Calculated properties

Al₅S₈ (F4̄3m) / r2SCAN / mean Bader basin volume (Al) 4.7 Å³ / mean Bader basin volume (S) 27.3 Å³
F₂NpO₄P (Pmmn) / r²SCAN+rVV10 / mean Bader basin volume (Np) 15.4 Å³ / mean Bader basin volume (P) 2.8 Å³ / mean Bader basin volume (O) 16.9 Å³ / mean Bader basin volume (F) 17.4 Å³
PrTm3S6 (P21/m) / r2SCAN / mean Bader basin volume (Pr) 19.2 Å³ / mean Bader basin volume (Tm) 14.4 Å³ / mean Bader basin volume (S) 28.0 Å³
Al₅CoY (P4/mmm) / r2SCAN / mean Bader basin volume (Y) 15.2 Å³ / mean Bader basin volume (Co) 30.8 Å³ / mean Bader basin volume (Al) 14.7 Å³
RhS₂SeY₄ (P2/m) / r2SCAN / mean Bader basin volume (Y) 15.5 Å³ / mean Bader basin volume (Rh) 32.1 Å³ / mean Bader basin volume (Se) 30.8 Å³ / mean Bader basin volume (S) 28.3 Å³
MgNbIr2 (I4/mmm) / r2SCAN / mean Bader basin volume (Mg) 4.8 Å³ / mean Bader basin volume (Nb) 12.5 Å³ / mean Bader basin volume (Ir) 22.3 Å³
Al₃C₃Mo₄Sc₂ (C2/c) / r2SCAN / mean Bader basin volume (Sc) 10.9 Å³ / mean Bader basin volume (Mo) 16.5 Å³ / mean Bader basin volume (Al) 16.6 Å³ / mean Bader basin volume (C) 10.8 Å³
Mn₂Ni₃O₂₄P₆Sb (P1) / r²SCAN+U / mean Bader basin volume (Ni) 8.5 Å³ / mean Bader basin volume (Mn) 9.4 Å³ / mean Bader basin volume (Sb) 8.8 Å³ / mean Bader basin volume (P) 2.9 Å³ / mean Bader basin volume (O) 14.8 Å³
Mo₄V₅Zn (P4/mmm) / r2SCAN / mean Bader basin volume (V) 11.0 Å³ / mean Bader basin volume (Mo) 17.9 Å³ / mean Bader basin volume (Zn) 15.5 Å³
NaCl-type thallium iodide / r²SCAN+rVV10 / mean Bader basin volume (Tl) 33.8 Å³ / mean Bader basin volume (I) 50.3 Å³
BaCu8As4 (I4/m) / r2SCAN / mean Bader basin volume (Ba) 26.7 Å³ / mean Bader basin volume (Cu) 12.6 Å³ / mean Bader basin volume (As) 21.6 Å³
Ti2Mn3Co (R-3m) / r2SCAN / mean Bader basin volume (Ti) 11.8 Å³ / mean Bader basin volume (Mn) 15.1 Å³ / mean Bader basin volume (Co) 15.9 Å³